{"formula": "silicon dioxide (SiO2)", "sg": "Ama2, #40", "case": "biaxially strained by +1% in the (100) plane", "xc": "GLLB-SC", "hole effective mass (harmonic mean over directions) [m0]": 4.088}
{"formula": "Li5AuCl6", "sg": "R3, #146", "xc": "GGA-PBE", "unit-cell edge length a [angstrom]": 6.838, "c-axis length [angstrom]": 19.45, "mass per unit volume [g/cc]": 2.811, "⟨dNN⟩ [angstrom]": 2.395, "shortest center-to-vertex distance in the Cl coordination polyhedron [angstrom]": 2.376, "maximum first-shell bond length around chlorine [angstrom]": 2.628}
{"formula": "4H-SiC", "sg": "P63mc", "xc": "MACE-MPA-0+D3(BJ) (machine-learned potential)", "heat of formation [eV per atom]": -0.32, "measured": "formation enthalpy -66.6 kJ/mol (4H)"}
{"formula": "SiGe9", "sg": "Imm2, #44", "xc": "r2SCAN meta-GGA", "heat of formation [eV per atom]": 0.00}
{"formula": "SnTiPb2O6", "sg": "I4mm, #107", "xc": "revPBE", "theoretical band gap Eg [eV]": 2.12}
{"formula": "W3MoO12", "sg": "P4mm", "case": "+1% biaxial strain in the (001) plane", "xc": "PET-OMat-S (machine-learned potential)", "ΔE vs. the undeformed cell [meV per atom]": 4.013, "half-trace of the in-plane stress tensor (compression negative) [GPa]": 4.546}
{"formula": "L12 Ga3Sc", "xc": "GGA-PBEsol", "lowest zone-centre optic mode frequency (negative when imaginary) [cm⁻¹]": 134.5}
{"formula": "AlScYN3", "sg": "P3m1, #156", "case": "+0.8% strain applied along the [1-100] axis", "xc": "PET-OMat-S+D3(BJ) (machine-learned potential)", "ΔE vs. the undeformed cell [meV per atom]": 0.590, "uniaxial stress (tension positive) [GPa]": 2.116}
{"formula": "rocksalt neodymium monosulfide", "case": "uniaxially strained by +2.4% along [001], zero transverse strain", "xc": "GGA-PBE", "remark": "without LO-TO splitting", "highest phonon wavenumber at q = 0 (without LO–TO splitting) [cm⁻¹]": 240}
{"formula": "AlInSb2", "sg": "Cm, #8", "case": "+2% strain applied along the [001] axis", "xc": "GGA-PBE", "hole effective mass (harmonic mean over directions) [m0]": 0.094}
{"formula": "Ga4TeSe2S", "sg": "R3m, #160", "case": "-2.25% strain applied along the [11-20] axis", "xc": "PBE+D3(BJ)", "theoretical band gap Eg [eV]": 0.20}
{"formula": "cubic barium fluoride", "xc": "DFT-LDA", "theoretical band gap Eg [eV]": 6.76, "measured": "band gap 10.59 eV (fluorite, low temperature)"}